Calculated properties

Experiment gives Ge1 Se1 (orthorhombic, Pnma) a density of 5.52 g/cm³. With optB86b-vdW, we obtain for monoclinic Ge1 Se1 (Cc) a ρ of 5.26 g/cm³ and a signed distance to the hull of all other phases (positive above) of 24 meV/atom.

Calculations on hexagonal Au1 Ge5 Na3 (P-62m) with r2SCAN+rVV10 yield a ρ of 5.89 g/cm³, a signed distance to the hull of all other phases (positive above) of 124 meV/atom, a cohesion energy of 3.13 eV per atom and a N(EF) of 0.28 per eV per atom.

Calculations on hexagonal Au1 Bi3 Ni1 (P6₃mc) with r2SCAN+rVV10 yield a ρ of 12.01 g/cm³, a signed distance to the hull of all other phases (positive above) of 65 meV/atom, a cohesion energy of 3.21 eV per atom and a N(EF) of 0.49 per eV per atom.

Calculations on monoclinic Ag12 Cu10 I32 Li12 Se3 (P2) with r2SCAN+rVV10 yield a ρ of 4.72 g/cm³, a signed distance to the hull of all other phases (positive above) of 79 meV/atom, a cohesion energy of 2.78 eV per atom and a N(EF) of 0.18 per eV per atom.

With r2SCAN+rVV10, we obtain for trigonal Bi8 In1 Se12 (P-3m1) a ρ of 7.21 g/cm³, a signed distance to the hull of all other phases (positive above) of 51 meV/atom, a cohesion energy of 3.04 eV per atom and a N(EF) of 0.22 per eV per atom.

With r²SCAN, we obtain for monoclinic Ca3 La2 O12 Te2 (P2₁/c) a ρ of 5.29 g/cm³, a signed distance to the hull of all other phases (positive above) of 26 meV/atom and a cohesion energy of 5.43 eV per atom.

Calculations on CsCo24Ge26 (C2) with r²SCAN yield a ρ of 8.11 g/cm³, a signed distance to the hull of all other phases (positive above) of 100 meV/atom, a cohesion energy of 4.23 eV per atom and a N(EF) of 0.23 per eV per atom.

With r²SCAN, we obtain for tetragonal Ge1 Ru4 Sn1 Ti2 (P4/mmm) a ρ of 9.88 g/cm³, a signed distance to the hull of all other phases (positive above) of 15 meV/atom and a cohesion energy of 5.90 eV per atom.

With r²SCAN, we obtain for trigonal Cu2 O1 Ti2 (P-3m1) a ρ of 6.44 g/cm³, a signed distance to the hull of all other phases (positive above) of 226 meV/atom, a cohesion energy of 4.98 eV per atom and a N(EF) of 0.49 per eV per atom.

Experiment gives CeN (Fm-3m) a density of 7.89 g/cm³ and a cohesive energy of 293 kcal/mol (six-coordinate structure). Calculations on rock-salt CeN with r²SCAN yield a ρ of 7.81 g/cm³, a signed distance to the hull of all other phases (positive above) of -165 meV/atom, a cohesion energy of 6.08 eV per atom and a N(EF) of 0.88 per eV per atom.

With HSE, we obtain for monoclinic K2 La1 N1 O11 Th5 (Pm) a ρ of 7.97 g/cm³.

Calculations on monoclinic Cd1 Cu1 Li1 Se4 Si1 (Pc) with r2SCAN+rVV10 yield a ρ of 4.75 g/cm³, a signed distance to the hull of all other phases (positive above) of 4 meV/atom and a cohesion energy of 3.54 eV per atom.

Calculations on orthorhombic Mo1 N2 Sc1 (Pnma) with revTPSS yield a ρ of 6.60 g/cm³ and a N(EF) of 0.07 per eV per atom.

Calculations on tetragonal Ba2 N2 Zn1 (I4/mmm) with r²SCAN yield a ρ of 5.43 g/cm³, a signed distance to the hull of all other phases (positive above) of -63 meV/atom and a cohesion energy of 3.64 eV per atom.

Calculations on triclinic Cd16 Ge15 N32 Pb1 (P1) with r2SCANh yield a ρ of 6.96 g/cm³.

With r2SCAN+rVV10, we obtain for orthorhombic As1 Ba4 Br1 Te2 (Cmmm) a ρ of 4.85 g/cm³, a signed distance to the hull of all other phases (positive above) of 11 meV/atom and a cohesion energy of 4.30 eV per atom.

With r²SCAN, we obtain for RbLuZr2O6 (R-3) a ρ of 4.72 g/cm³, a signed distance to the hull of all other phases (positive above) of 89 meV/atom and a cohesion energy of 6.73 eV per atom.

Calculations on trigonal Hf1 Po2 (P-3m1) with r2SCAN+D4 yield a ρ of 9.76 g/cm³, a signed distance to the hull of all other phases (positive above) of -134 meV/atom and a N(EF) of 0.26 per eV per atom.

With r²SCAN, we obtain for orthorhombic C1 Ga1 Hf3 (Cmcm) a ρ of 12.09 g/cm³, a signed distance to the hull of all other phases (positive above) of -32 meV/atom, a cohesion energy of 6.68 eV per atom and a N(EF) of 0.47 per eV per atom.

With r2SCAN+rVV10, we obtain for tetragonal As4 Hg1 Si2 Zn1 (I-4) a ρ of 5.75 g/cm³, a signed distance to the hull of all other phases (positive above) of 28 meV/atom and a cohesion energy of 3.18 eV per atom.

Calculations on monoclinic As2 W1 (C2/m) with r²SCAN yield a ρ of 10.86 g/cm³, a signed distance to the hull of all other phases (positive above) of 17 meV/atom, a cohesion energy of 4.63 eV per atom and a N(EF) of 0.35 per eV per atom.

Measurements on Ge2P2Se6 (amorphous) find a density of 3.9 g/cm³ (glass). With r2SCAN+rVV10, we obtain for Ge2P2Se6 (R-3) a ρ of 4.52 g/cm³, a signed distance to the hull of all other phases (positive above) of 60 meV/atom and a cohesion energy of 3.30 eV per atom.

Calculations on monoclinic H4 Li2 O6 Se1 (C2/m) with r2SCAN+D4 yield a ρ of 3.22 g/cm³ and a signed distance to the hull of all other phases (positive above) of 89 meV/atom.

Measurements on TiO2 (phase not stated) find a density of 4.26 g/cm³ and a cohesive energy of 458 kcal/mol, or 6.62 eV per atom (experimental atomization energy). Calculations on TiO2 (I4/m) with r²SCAN yield a ρ of 3.85 g/cm³, a signed distance to the hull of all other phases (positive above) of 48 meV/atom and a cohesion energy of 6.73 eV per atom.

Calculations on LiSrScN2 (P21/c) with r²SCAN yield a ρ of 3.72 g/cm³, a signed distance to the hull of all other phases (positive above) of 40 meV/atom and a cohesion energy of 4.59 eV per atom.

With r²SCAN, we obtain for trigonal Cu1 Hf3 S6 (P-31m) a ρ of 6.60 g/cm³, a cohesion energy of 5.62 eV per atom and a N(EF) of 0.28 per eV per atom.

Calculations on monoclinic F1 O1 Sc1 (C2/m) with r2SCAN+rVV10 yield a ρ of 3.11 g/cm³, a signed distance to the hull of all other phases (positive above) of 116 meV/atom and a cohesion energy of 6.66 eV per atom.

Calculations on trigonal I6 Pb1 Pt1 (P-31c) with r2SCAN+rVV10 yield a ρ of 6.04 g/cm³, a signed distance to the hull of all other phases (positive above) of 36 meV/atom and a cohesion energy of 2.59 eV per atom.

Calculations on orthorhombic O4 U1 Zn1 (Cmmm) with r²SCAN yield a ρ of 8.13 g/cm³ and a cohesion energy of 5.76 eV per atom.

With r²SCAN, we obtain for trigonal Cs5 H4 (P-3m1) a ρ of 3.16 g/cm³, a signed distance to the hull of all other phases (positive above) of 40 meV/atom, a cohesion energy of 1.61 eV per atom and a N(EF) of 0.14 per eV per atom.

Experimentally, PtAs2 (Pa-3) has a density of 10.6 g/cm³ (sperrylite, natural mineral). With rev-vdW-DF2, we obtain for sperrylite (PtAs₂) a ρ of 10.43 g/cm³.

Calculations on triclinic Al5 Bi1 Mg4 Te10 (P1) with r2SCAN+rVV10 yield a ρ of 4.41 g/cm³, a signed distance to the hull of all other phases (positive above) of 22 meV/atom and a cohesion energy of 3.34 eV per atom.